Computed values

formula  system  theory  remark  minimum segregation energy over all sites, relative to a substitutional site in bulk RhAl (negative if bound) [eV]
RhAl (CsCl prototype), Σ5 (310)[001] symmetric tilt GB, Zr on Al site  area per solute atom of 0.84 nm²  DFT-PBEsol  not checked against measurements  -1.08